| crystal | symmetry | functional | remark | lattice constant a [Å] | lattice constant b [Å] | lattice constant c [Å] |
|---|---|---|---|---|---|---|
| Mn$_{2}$MgCl$_{6}$ | C2/m, no. 12 | r2SCAN+rVV10 | not the ground state | 15.71 | 3.653 | 7.192 |